Calculated properties

C6H23N3NiO7Te in P-1, no. 2 by rVV10 -> bulk modulus B 19 GPa
BaTaO3 in Pm-3m by PBEsol+U -> bulk modulus B 196 GPa
Y2PdMn3Ga4 in P-4m2, no. 115 by DFT (PBEsol) -> bulk modulus B 95 GPa
YSc2GaN4 in Pmmm, no. 47 by PET-OMat-S (machine-learned potential) -> bulk modulus B 178 GPa
MnPtPd2 in P4/mmm, no. 123 by SevenNet-l3i5 (machine-learned potential) -> bulk modulus B 168 GPa
ScS in P6_3/mmc, no. 194 by r2SCAN+rVV10 -> bulk modulus B 108 GPa
In3NiAl3Ge2 in P-62m, no. 189 by DFT (PBEsol) -> bulk modulus B 77 GPa
V3In in P4/mmm, no. 123 by HSE06 hybrid DFT -> bulk modulus B 157 GPa
Zr2V2C3 in C2/m, no. 12 by PET-OMAD-S (machine-learned potential) -> bulk modulus B 190 GPa
ZrPt5Ag2 in I4/mmm, on the lattice of ZrPt5Cu2 by DFT (PBEsol) -> bulk modulus B 324 GPa
V5ReFe4 in P4/mmm by SevenNet-l3i5 (machine-learned potential) -> bulk modulus B 200 GPa
WMoNi2 in P4/mmm, on the lattice of WMoRu2 by DFT (PBEsol) -> bulk modulus B 153 GPa
Li2NbVS4 in P-6m2, no. 187 by r2SCAN meta-GGA -> bulk modulus B 85 GPa
Fe2NiAl2B2 in Cmmm, no. 65 by SevenNet-l3i5 (machine-learned potential) -> bulk modulus B 166 GPa
Na2CdSTe in P3m1, no. 156 by PBEsol+D3 -> bulk modulus B 36 GPa
ordered Mg3Ga0.5Al0.5 in P4/mmm, no. 123 by DFT-LDA -> bulk modulus B 51 GPa